DFT results

Compound & Space group & System & Theory & Remark & Result \\
\hline
β-Si3N4(0001) functionalized with Si-H (6.0 nm⁻²) and NH (6.0 nm⁻²) & - & reaction Si-H* + BuSH → Si-SBu* + H2 (BuSH = butanethiol), 1.50 nm² periodic slab model & rev-vdW-DF2//r2SCAN+rVV10 & r2SCAN+rVV10 missed its lab check on barriers & activation energy from the adsorbed state 1.99 eV; ΔETS (vs. separated reactants) 1.47 eV \\
CoMo2B2 & Immm, no. 71 & - & DFT (r2SCAN) & not checked against measurements & electron-phonon coupling strength λ 0.353; transport e-ph coupling strength in the a direction, λtr,a 0.376; transport e-ph coupling strength in the b direction, λtr,b 0.403; transport EPC constant λtr (c axis) 0.389; logarithmically averaged phonon energy ħω_log 31.5 meV \\
4H-SiC & - & F-on-C substitution (F_C), 4H polytype, charge 0, spin 1/2, on the quasi-cubic site of C, about Cs symmetry, nucleus: Si with 4 C at 1.89 to 1.90 Å, 2.65 Å from the atom with the most spin, mean of 2 alike & r2SCAN on HSE06 geometries & the isotropic part lacks core polarization & isotropic HFCC of ²⁹Si -9.18 MHz; anisotropic part b of the silicon-29 hyperfine interaction (where A∥ = a + 2b) -1.68 MHz \\
Si(111) terminated with one F per outermost Si atom & - & etch step (*Si)3Si• + CCl4(g) → (*Si)3SiCl + CCl3(g) (the dangling bond taking Cl from CCl4), in-plane supercell area: 1.15 nm2 & r2SCAN+rVV10 & this method missed its lab check on barriers; no saddle was found; semilocal DFT tends to lower or remove radicals' barriers; the barrier from the intact adsorbed state is unknown & activation energy from the initial state 0.00 eV; highest overall barrier between any state and a later state, with the desorption step counted 0.27 eV \\
baddeleyite-type HfO2 & - & Ru-on-Hf substitution (Ru_Hf), total spin moment of 1 μB in the -1 charge state and 0 μB in the -2 charge state & DFT (r2SCAN) & such barriers missed their lab check, and real ones can be far lower & classical barrier to electron trapping by the defect in charge state -1, from configuration-coordinate curves 0.04 eV; Eb (Marcus), electron capture, q = -1 0.02 eV \\
a free-standing (100) film of 3 cation layers cut from rutile (P42/mnm) TiO2 & - & bare & HSE06 on r2SCAN+rVV10 geometries & not checked against measurements; the k-mesh can miss a band edge & electron affinity from the bulk CBM, averaged over both surfaces 5.15 eV \\
HfO2:Gd (Pca2₁, 12.5% cation-site substitution, 3.12% of O sites vacant for charge balance) & - & zero pressure, single Hf28Gd4O62 SQS realization, uniform (no nucleation or domain walls) switching via Pbcm with through-plane O displacement past the cations & DFT (r2SCAN) & not checked against measurements & switching barrier Eb 187.2 meV per formula unit; energy offset of the reversed-polarization state from the starting state, without dopant migration 26.9 meV per formula unit; ½ΔP on switching, c-axis component 69.9 μC cm⁻² \\
Ru & P63/mmc & free-standing 0.94 nm diameter [10-10] nanowire, 24 atoms per repeat & RPBE on rescaled r2SCAN geometries & this method missed its lab check on elements' work functions & workfunction ϕ 4.18 eV \\
bare amorphous InGaZnO4 & - & surface Zn atom (bonded to 3 O, and to N of the adsorbate; 1.6 Å below the adsorbate-free surface's top heavy atom) beside intact adsorbed NH3, coverage 0.86 per nm² & PBEsol ΔSCF on r2SCAN+rVV10 geometries & its lab check passed, but had no case like this; one small patch, and a learned potential made the glass; its calibration, in a metal, may not carry over & Zn 2p3/2 binding energy (referenced to the vacuum level of the adsorbate-free surface, calibrated to one measured line) 1027.40 eV \\
bare TiN(100) & - & reaction MoCl5 → MoCl4* + Cl* at a full inhibitor layer of acetylacetone (enol) (bound by Hacac → C5H7O2* + ½ H2; 3.4 per nm²), less one molecule per cell,, 1.78 nm² cell & r2SCAN+rVV10 & not checked against measurements & final-state energy with products adsorbed, relative to reactants at infinite separation -5.31 eV \\
amorphous SiO2 with 4.1 OH groups/nm² & - & surface O atom (bonded to Si, and to Si of the adsorbate; 0.4 Å below the adsorbate-free surface's top heavy atom) beside the adsorbed product of the step O-H* + SiMe3(NEt2) → O-SiMe2(NEt2)* + CH4, adsorption density 0.69 nm⁻² & r2SCAN ΔSCF on r2SCAN+rVV10 geometries & its lab check passed, but had no case like this; one small patch, and a learned potential made the glass; the surface is metastable, as it has a lower form; the product may have lower forms & O 1s binding energy (referenced to the vacuum level of the adsorbate-free surface, calibrated to one measured line) 537.72 eV; ΔBE(O 1s) vs. the substrate peak -0.48 eV; O 1s CLS in the initial-state approximation, relative to the substrate peak -0.44 eV; relaxation contribution to the O 1s chemical shift with respect to the substrate peak -0.04 eV \\
the gas-phase silylation RhCl3 + SiH4 → Rh(SiH3)Cl2 + HCl & - & - & ωB97M-V//ωB97X-D3(BJ) & not checked against measurements; DFT didn't confirm the whole path; a ground state's spin is unsure; part of the path wasn't followed, so the barrier may be higher & transition-state enthalpy at 298 K (relative to the separated reactants, triplet path) -37.9 kJ/mol \\
gaseous MoCpCl(CO)2⁺ & - & cation of: dicarbonylchloro(cyclopentadienyl)molybdenum & ωB97M-V//ωB97X-D3(BJ) & - & 2S+1 (ground state) 2 \\
Al(CH3CH(CH2)CH3)2* + RuCl4* → Al(CH3CH(CH2)CH3)2Cl* + RuCl3* on the Al-terminated RuAl(100) surface & - & - & optB88-vdW//rev-vdW-DF2 & the same calculation in rev-vdW-DF2 missed its lab check; the barrier may be too low, as DFT didn't follow the whole path & reaction barrier referenced to the separately adsorbed reactants 0.10 eV \\
interstitial O at the coincidence interface of B20 CoSi(001) with Ru(0001) & - & one solute atom per 0.96 nm², matched at 5:15 surface cells, rotated by 11.6°, Ru strained by 2.5% and -1.4% & DFT (r2SCAN) & this method missed its lab check; an idealized interface, with no sites tried inside the Ru; may not be fully relaxed; the host has moments that may be an artifact; the interface was relaxed in a higher electronic state; the conductor would break within itself first & Rice-Wang change in work of separation per solute atom, solute on the Ru fracture surface (negative if embrittling) -2.36 eV; change in work of separation per unit area (solute on the Ru fracture surface) -0.39 J m-2 \\
the aqueous equilibrium [Ta(OH)3(H2O)3]²⁺ ⇌ [Ta(OH)4(H2O)2]⁺ + H⁺ & - & - & PBE0-D3(BJ)/SMD//B3LYP-D4 with 12 explicit outer waters & the same calculation in ωB97M-V/SMD missed its lab check; the method's mean absolute error on like measurements is 2.2 log units & negative base-10 logarithm of the acid dissociation constant at 25 °C -1.3 \\
vacuum-separated Hf0.5Zr0.5O2 (110) slab containing 8 cation planes and constructed from the non-centrosymmetric orthorhombic structure (space group Pca2_1) & - & P ∥ c, alternating Hf/Zr planes, 5 H2O(ads)/37 Å² on each face & r2SCAN+rVV10 & not checked against measurements; rough & triplet–singlet energy difference (positive when the singlet is lower) 4.9 eV \\
non-crystalline In-Zn oxide of metal composition In:Zn = 1:5 & - & Zn atom (with a share of the trapped electrons; neighbours O at 1.96 and 1.96 Å; nearest metal Zn at 2.47 Å; 1.36 Å from the defect) at an O vacancy (charge 0; the missing O was bonded to 4 Zn; nearest metals Zn at 1.4 Å, Zn at 1.7 Å, Zn at 2.1 Å, Zn at 2.5 Å and Zn at 3.6 Å) & LAK on r2SCAN geometries & such values missed their lab check; a learned potential made the glass & ⁶⁷Zn NMR quadrupolar coupling parameter C_Q 42.2 MHz; ηQ 0.19 \\
scandium–gallium neutral-atom pair in isolation & - & lowest electronic state found, relative to the separated-atom limit & scalar-relativistic MP2 & not checked against measurements & pair potential V(r) at r = 1.1 Å 63.11 eV; pair potential V(r) at r = 1.2 Å 41.09 eV; pair potential V(r) at r = 1.3 Å 26.96 eV; pair potential V(r) at r = 1.4 Å 17.83 eV; pair potential V(r) at r = 1.5 Å 11.86 eV; pair potential V(r) at r = 1.6 Å 7.881 eV \\
amorphous Al2O3 with 7.2 OH per nm² & - & surface Al atom (bonded to 4 O; 3.1 Å below the adsorbate-free surface's top heavy atom) beside reacted Mo(NMe2)4 (turned into C8H25MoN4 (with H from the slab, on O)), coverage 0.90 per nm² & r2SCAN ΔSCF on r2SCAN+rVV10 geometries & its lab check passed, but had no case like this; one small patch, and a learned potential made the glass; the surface is metastable, as it has a lower form; its calibration, in a metal, may not carry over; other products may be lower & Al 2p3/2 binding energy (referenced to the vacuum level of the adsorbate-free surface, calibrated to one measured line) 79.45 eV \\
a 5-layer stack of BN in Ab Bc Ab Ba Ac stacking & - & sites lettered from the bottom, anions in capitals & DFT (LDA) & not checked against measurements & interlayer distance between the facing atomic planes of layers 1 and 2 from the bottom 3.226 angstrom; interlayer distance between the facing atomic planes of layers 2 and 3 from the bottom 3.227 angstrom; interlayer distance between the facing atomic planes of layers 3 and 4 from the bottom 3.248 angstrom; interlayer distance between the facing atomic planes of layers 4 and 5 from the bottom 3.223 angstrom \\
gas-phase reaction Al(CH3CH(CH3)O)(CH3)2 + Si(OH)(NH2)3 → Al(OSi(NH2)3)(CH3)2 + CH3CH(CH3)OH & - & second reactant: a molecular model of a silanol on nitride; surface modeled: silicon nitride & CCSD(T)//ωB97X-D3(BJ) & not checked against measurements; the new group bends back onto the metal, which a surface may not allow & ΔH_rxn at 298 K -61.8 kJ mol⁻¹ \\
the aqueous equilibrium [Ti(OH)4(H2O)2] + H2NSO3⁻ + H⁺ ⇌ [Ti(H2NSO3)(OH)3(H2O)2] + H2O & - & ligand, in any protonation state: sulfamate & ωB97M-V/SMD//B3LYP-D4 with 12 explicit outer waters plus a DLPNO-CCSD(T) correction found without them & not checked against measurements, and ωB97M-V/SMD's mean absolute error on binding constants is 1.8 log units & log_10 K (25 °C) 8.0 \\
gas-phase dissociation Ge(O)Me → GeMe + O & - & - & CCSD(T)//ωB97X-D3(BJ) & not checked against measurements & dissociation energy at 0 K 4.69 eV \\